Calculated properties

The P-F pair (P(Si)–F(O)) in alpha-quartz SiO2 (charge 0, C1 symmetry, local vibrational mode: the 2nd highest of 3, mainly a stretch of Si-F, in a phonon gap) was studied in r2SCAN meta-GGA (remark: its lab check passed, but had no case like this), where its harmonic frequency equals 943 cm^-1 and its harmonic LVM frequency ω with one ³⁰Si instead of ²⁸Si at a distance of 1.57 Å from the defect F atom equals 930 cm^-1.
Within r²SCAN+rVV10, the band of the umbrella of GeH3 bonded to Si (one mode per cell) at the reacting site before the step GeH3* → GeH* + H2(g) (at two bonded surface atoms (Si-GeH3 and Si-H)) on Si(110) with adsorbed H covering the rest of the surface (1.3 nm² cell) is found to have a harmonic vibrational frequency of 784 cm^-1 and a harmonic wavenumber after deuteration (H → D) of 562 cm^-1.
Within r²SCAN+rVV10, the band of the scissor of NH2 bonded to Si (2 modes per cell) at the reacting site after the step N-H* + HfCp(NMe2)3 → N-Hf(C5H5)(NMe2)2* + HNMe2 on β-Si3N4(0001) with 6.0 NH2 and 6.0 NH per nm² (1.5 nm² cell) (remark: such values missed their lab check in r2SCAN+rVV10; the product may have lower forms) is found to have an intensity-weighted centroid of the harmonic frequencies of 1541 cm^-1 and a harmonic wavenumber after deuteration (H → D) of 1144 cm^-1.